Calculated properties

At the HSE level, MoCoN₂ (No. 194) shows a largest local magnetic moment (spin contribution) of 2.621 μ_B.

According to HSE, FeMgF₆ (No. 148) (+1.6% isotropic strain within the (0001) plane) has a largest local magnetic moment (spin contribution) of 3.578 μ_B.

At the r²SCAN level, TbKS₂ (No. 166) shows a largest local magnetic moment (spin contribution) of 5.944 μ_B.

According to mTASK, AlMnF₅ (No. 71) (+1.6% isotropic strain within the (100) plane) has a largest local magnetic moment (spin contribution) of 4.760 μ_B. In experiments on unstrained AlMnF5 (phase not stated), the ordered moment is 4.05 μB (for Mn, 1.2 K).